Simulation summary

Within DFT (r2SCAN), Mg2CoIr5B2 in P4/mbm is found to have a density of 14.16 g/cc, an energy above the convex hull of competing phases of -34 meV atom⁻¹, an atomization energy per atom of 6.05 eV per atom and an electronic density of states at the Fermi level N(EF) of 0.35 per eV per atom.

Ag2CuS4Sb in I-42m, no. 121 was studied in DFT (r2SCAN), where its density equals 4.91 g/cc, its energy above the convex hull of competing phases equals 33 meV atom⁻¹ and its atomization energy per atom equals 3.20 eV per atom.